Q: What does PBEsol give for the point defect As_Te in Rb5NaO2Te (space group P4/mmm, no. 123) (1 in every 4 substituted)?
A: The ΔE_sub is 2.77 eV.

Task: estimate the AM05 result for the (0 0 1) facet of NiV2S4 (space group C2/m, no. 12) (10.4 Å thick film) (remark: doubtful: it includes the strain energy of another functional's geometry).
Answer: specific surface energy 1.77 J/m²

Task: estimate the r2SCAN result for the (0 0 1) facet of CrB-type NiB (5.9 Å thick film).
Answer: work function 5.22 eV

Task: estimate the SevenNet-0 (machine-learned potential) result for the (11-20) facet of Ba2RhNi2 (space group R-3m, no. 166) (6.3 Å thick film).
Answer: specific surface energy 0.70 J/m²

Q: What does PET-OMat-S (machine-learned potential) give for the (0 0 1) facet of Rh2WO6 (space group P42/mnm, no. 136) (18.0 Å thick film)?
A: The specific surface energy is 1.43 J/m².

Q: What does HSE06 give for Ti9In3O2 (space group P-3m1, no. 164)?
A: The mean density of states in a window of roughly ±0.4 eV centred on EF is 0.610 states/eV per atom.

Task: estimate the r2SCAN result for the neutral point defect Al_Mg (14-fold site) in CaMg8Al4 (space group C2/m, no. 12) (26-atom supercell).
Answer: mean density of states in a window of roughly ±0.4 eV centred on EF 0.373 states/eV per atom

Q: What does r2SCAN give for the (0 1 0) facet of Mg2La3In4 (space group C2/m, no. 12) (9.9 Å thick film)?
A: The work function is 3.46 eV.

Q: What does TM give for Sc2Ag2Ti2Se5S3 (space group Cm, no. 8)?
A: The calculated Eg is 0.00 eV.

Task: estimate the HSE06 result for N substituting for C (site 1 of 4) in SnSi7C8 (space group C2) (1 in 24) (remark: doubtful: the cell isn't fully relaxed).
Answer: ΔE_sub -0.03 eV

Task: estimate the r2SCAN result for the (001) surface of Mn2Fe (space group C2/c) (9.8 Å film).
Answer: specific surface energy 3.05 J/m²

Q: What does HSE06 give for the (11-20) facet of Mg2LaAs2 (space group P-3m1, no. 164) (10.9 Å thick film)?
A: The mean density of states in a window of roughly ±0.2 eV centred on EF is 0.311 states/eV per atom.

Q: What does MACE-MPA-0 (machine-learned potential) give for the (1 1 0) facet of Ca3ZrPd4 (space group P4/mmm, no. 123) (12.0 Å thick film)?
A: The specific surface energy is 0.76 J/m².

Task: estimate the PBEsol result for the (1 1 0) facet of Ba3LaS4 (space group P2/c, no. 13) (11.1 Å thick film).
Answer: work function 1.75 eV

Task: estimate the PBEsol+DMFT result for η-Fe5Si3.
Answer: maximum long-time d-shell magnetic moment in the paramagnetic phase 1.080 μ_B and largest instantaneous d-shell moment m_inst 1.994 μ_B

Task: estimate the r2SCAN result for N substituting for O (site 4 of 7) in Mg4Zn3O7 (space group Imm2) (2.86% N).
Answer: calculated max. energy gap near EF 2.182 eV and calculated energy separation between the highest filled and lowest empty states 0.745 eV

Task: estimate the MACE-MPA-0 (machine-learned potential) result for the point defect Zn_Ni (4-fold site) in Sr2PtNi3Ge4 (space group C222, no. 21) (1 in every 9 substituted).
Answer: ΔE_sub 0.06 eV

Q: What does r2SCAN give for the (1 1 0) facet of VMo (space group Pm-3m, no. 221) (12.9 Å thick film)?
A: The specific surface energy is 2.88 J/m².

Task: estimate the rVV10 result for a neutral Br interstitial in Al2Te2ClBr (space group Cm) (36-atom cell, from the pure elements) (remark: doubtful).
Answer: E_form 0.25 eV

Q: What does MACE-MPA-0 (machine-learned potential) give for CoCu2 (space group Fm-3m, no. 225)?
A: The vL (polycrystal) is 3.644 km s⁻¹, the isotropic aggregate VS is 0.763 km s⁻¹ and the Debye temperature (elastic) is 106.2 K.

Q: What does PBEsol+D3 give for the (3 1 1) facet of purple plague (AuAl2) (space group Fm-3m, no. 225) (16.3 Å thick film)?
A: The mean density of states in a window of roughly ±0.2 eV centred on EF is 0.395 states/eV per atom.

Q: What does SevenNet-0 (machine-learned potential) give for the neutral point defect v_Rh (site 1 of 3) in Sc6Rh5Ge (space group Immm, no. 71) (24-atom simulation cell, with respect to the elemental phases)?
A: The E_form is 2.02 eV.

Task: estimate the PBEsol result for the neutral point defect v_Sr (site 2 of 3) in Ba2Sr8Mg (space group P4/mmm, no. 123) (33-atom simulation cell, with respect to the elemental phases).
Answer: E_form 1.04 eV

Q: What does HSE06 give for the (11-20) facet of KIrS2 (space group R3m, no. 160) (12.9 Å thick film)?
A: The calculated lowest direct band-gap energy E_dir is 1.311 eV.

Q: What does optPBE-vdW give for Mn6CN2 (space group P-31m, no. 162)?
A: The calculated Eg is 0.00 eV.

Q: What does r2SCAN give for the (010) surface of Nb5Mo (space group Cmmm) (6.8 Å film)?
A: The calculated Eg is 0.00 eV.

Task: estimate the rVV10 result for the (001) surface of PbPo (space group Fm-3m) (16.4 Å film).
Answer: electron affinity (EA) 4.24 eV

Task: estimate the HSE06 result for the (1 0 1) facet of HfSb2 (space group I4/mcm, no. 140) (11.3 Å thick film) (remark: doubtful: it includes the strain energy of another functional's geometry).
Answer: specific surface energy 1.08 J/m²

Task: estimate the HSE06 result for the neutral point defect v_Mo (next to 5 S and 1 Te) in a sheet of Mo3S5Te (27-atom supercell) (remark: doubtful: the moment doesn't fit the electron count, so bands are partly filled on this k-mesh).
Answer: calculated max. energy gap near EF 0.397 eV, calculated energy separation between the highest filled and lowest empty states 0.000 eV, total spin magnetic moment of the cell 1.5 μ_B and largest atomic spin magnetic moment 0.316 μ_B

Q: What does PBEsol give for Ta2PtNiCu2Al2 (space group P-4m2)?
A: The volume per atom is 14.1 Å3/atom.

Q: What does HSE06 give for a neutral N-on-C antisite in Nb2CN (space group P-6m2) (32-atom cell, from the pure elements) (remark: doubtful: it includes the strain energy of another functional's geometry)?
A: The E_form is -1.35 eV.

Task: estimate the HSE06 result for a thin film exposing the (10-10) face of RhIn2 (ca. 13 Å thick, outermost indium exchanged for magnesium).
Answer: work function 3.62 eV